r²SCAN+rVV10 run on non-crystalline Al2O3 carrying 7.2 OH per nm² of surface, surface Al atom (bonded to 4 O, and to N of the adsorbate; 1.7 Å below the adsorbate-free surface's top heavy atom) beside intact adsorbed SiH2(NEt2)2, coverage 0.45 × 10¹⁴ cm⁻² (remark: one small patch, and a learned potential made the glass; the surface is metastable, as it has a lower form) finished: shortest Al–O bond = 1.83 Å, maximum bond distance r_max(Al–O) = 1.98 Å, Al–N bond length to the adsorbate = 2.10 Å